Computed values

Crystal	Space group	System	Functional	Remark	Result
Pt7InSi2	I4/mmm	-	RPBE	-	adsorption energy of H by RPBE -0.35 eV
SbSe2(001)	#12	-	RPBE	-	adsorption energy of H by RPBE 0.77 eV
La4Ni3RuSi4(001)	#115	-	RPBE	-	adsorption energy of H by RPBE -0.192 eV; adsorption energy of CO by RPBE -1.38 eV; adsorption energy of H less that of CO by RPBE 1.19 eV
SrCd2Ge2	I4/mmm	(103) surface	RPBE	-	adsorption energy of H by RPBE 0.21 eV
NiZr3N3(001)	#123	slab: large	RPBE	-	adsorption energy of H by RPBE -0.231 eV
Co10GaB3	Fm-3m	(111) surface	RPBE	-	adsorption energy of H by RPBE -0.44 eV; adsorption energy of Cl by RPBE -1.49 eV; adsorption energy of H less that of Cl by RPBE 1.05 eV
Hf2Ti2N3(31-1)	#12	-	RPBE	-	adsorption energy of H by RPBE -0.61 eV; adsorption energy of OH by RPBE -1.473 eV; adsorption energy of H less that of OH by RPBE 0.87 eV
Hf2Ag	I4/mmm	(001) surface	RPBE	-	adsorption energy of H by RPBE -0.45 eV; adsorption energy of S by RPBE -2.86 eV; adsorption energy of H less that of S by RPBE 2.41 eV
ZrTi3As2	I4mm	(001) surface, slab: large	RPBE	-	adsorption energy of H by RPBE -0.611 eV
Nd3Cu2Ga3(010)	#63	-	RPBE	-	adsorption energy of H by RPBE -0.25 eV
Mg2Cu3Si	#194	-	RPBE	-	adsorption energy of H by RPBE -0.16 eV
Zr5N6	#12	-	RPBE	-	adsorption energy of H by RPBE -0.21 eV; adsorption energy of OH by RPBE -0.986 eV; adsorption energy of H less that of OH by RPBE 0.77 eV
Sr2Pt4SiAs2(114)	#119	slab: large	RPBE	-	adsorption energy of H by RPBE -0.19 eV; adsorption energy of CO by RPBE -1.014 eV; adsorption energy of H less that of CO by RPBE 0.83 eV
WMo8(631)	#139	slab: large	RPBE	-	adsorption energy of H by RPBE -0.74 eV
Nd2Zn2Te	R-3m	(01-15) surface	RPBE	-	adsorption energy of H by RPBE -0.61 eV
Ag3In2	#164	-	RPBE	relaxed again to a volume 9% larger than its try's	adsorption energy of H by RPBE 0.50 eV